First-principles data

CoPtNi3 (R3m) | DFT-HSE06 | density of states within about 0.2 eV of the Fermi energy 0.327 states/eV per atom | spin polarization near the Fermi level -34.32 % | largest local magnetic moment (spin contribution) 2.012 μ_B
Ir-Co-Ni-Al compound IrCo2Ni2Al5 (P4mm), neutral nickel vacancy (VNi) (next to 8 Al, 2 Co and 4 Ni), 40-atom cell, from the pure elements | DFT-PBEsol | formation enthalpy 1.4 eV
hafnium titanium niobium nitride (Hf2TiNbN4) (I-4m2) | DFT-r2SCAN | density of states within about 0.2 eV of the Fermi energy 0.414 states/eV per atom
Y-Cu compound Y3Cu (P4/mmm), (110) face, 4.9 Å film | DFT-HSE06 (remark: doubtful: it includes the strain energy of another functional's geometry) | surface energy per unit area 0.9 J/m^2
V-Au compound V2Au3 (P4/nmm) | DFT-HSE06 | theoretical band-gap energy 0.0 eV
2H-CuAlO2 (P63/mmc), Na substituting for Cu, 25% Na | DD-RSH-CAM | theoretical largest energy gap near the Fermi level 4.542 eV | theoretical gap between the highest occupied and lowest unoccupied levels 4.542 eV
PdAuIn2 (P4/mmm), (110) surface, 7.0 Å film | DFT-PBEsol (remark: doubtful: the k-mesh, or the interpolation on it, may be too coarse) | density of states within about 0.2 eV of the Fermi energy 0.378 states/eV per atom
Ca-Mg-La-Ag compound CaMgLaAg (P4mm), neutral lanthanum vacancy (VLa), 32-atom cell, from the pure elements | DFT-PBEsol | formation enthalpy 1.4 eV
W2MoCrN4 (P-62m) | DFT-PBEsol | density of states within about 0.4 eV of the Fermi energy 0.518 states/eV per atom | spin polarization near the Fermi level 2.53 %
orthorhombic Sb2O3 (Pccn), (001) face, 8.1 Å film | DFT-r2SCAN | surface energy per unit area 0.8 J/m^2
PbN3Cl (P21/m), neutral nitrogen vacancy (VN) (site 3 of 3), 40-atom cell | DFT-r2SCAN | total magnetization of the cell 1 μ_B | largest local magnetic moment (spin contribution) 0.159 μ_B
calcium fluoride (CaF2) (Fm-3m), substitutional copper impurity at the calcium site (CuCa), 1 in 8 | GW (G0W0 from r²SCAN) | theoretical largest energy gap near the Fermi level 6.126 eV | theoretical gap between the highest occupied and lowest unoccupied levels 6.126 eV [measured: undoped CaF2 (Fm-3m): band gap = 12.0 eV (298 K)]
gallium nitride (Ga13N2) (R-3m) | DFT-r2SCAN | C33 159.0 GPa | C44 32.84 GPa | Poisson's ratio (Hill) 0.284 | polycrystalline longitudinal sound velocity 4.839 km s⁻¹ | vt (polycrystal) 2.659 km s⁻¹ | Debye temperature derived from elastic moduli 329.6 K
HfCu2Al (P63/mmc), (10-10) surface, 7.2 Å film | BEEF-vdW | electron work function 4.2 eV
hafnium tungsten carbide (Hf3WC4) (C2/m) | DFT-r2SCAN | theoretical band-gap energy 0.0 eV
AsOF (Pna21), neutral F vacancy, 24-atom cell | HSE06+D3(BJ) (remark: doubtful) | theoretical largest energy gap near the Fermi level 2.435 eV
barium gold germanide (BaAu3Ge) (I4mm), (100) face, 9.5 Å film | DFT-r2SCAN | density of states within about 0.2 eV of the Fermi energy 0.461 states/eV per atom
Ni-Cu-Al-In compound Ni2Cu3AlIn4 (Cm) | DFT-HSE06 | density of states within about 0.4 eV of the Fermi energy 0.248 states/eV per atom
scandium bismuth selenide (Sc2BiSe) (R3m), neutral scandium vacancy (VSc) (site 2 of 2), 28-atom cell, from the pure elements | DFT-r2SCAN | formation enthalpy 1.7 eV
Ca-Pd-Al compound Ca2PdAl3 (R-3m), neutral aluminum vacancy (VAl), 24-atom cell, from the pure elements | DFT-HSE06 (remark: doubtful: it includes the strain energy of another functional's geometry) | formation enthalpy 1.5 eV
Ag-Cu-Au-Sn compound AgCuAu2Sn2 (C2/m), substitutional palladium impurity at the silver site (PdAg), 1 in 6 | DFT-PBEsol | cell parameter a 5.797 Å | lattice constant b 13.32 Å | lattice parameter c 5.805 Å | average nearest-neighbor distance at the 12-coordinate dopant site 2.855 Å | volumetric strain based on volume per atom -0.653 %
Fe2IrRh6 (C2/m), (100) surface, 12.4 Å film | BEEF-vdW | density of states within about 0.2 eV of the Fermi energy 1.383 states/eV per atom | spin polarization near the Fermi level 12.69 % | largest local magnetic moment (spin contribution) 2.946 μ_B
SrLa2Ni9 (R-3m), neutral Sr-on-La antisite, 36-atom cell | DFT-PBEsol | density of states within about 0.4 eV of the Fermi energy 0.951 states/eV per atom | spin polarization near the Fermi level -18.02 % | largest local magnetic moment (spin contribution) 0.264 μ_B
Y2PdGe (P21/m), (110) surface, 10.0 Å film | r²SCAN+SOC (remark: doubtful: it includes the strain energy of another functional's geometry) | surface energy per unit area 1.6 J/m^2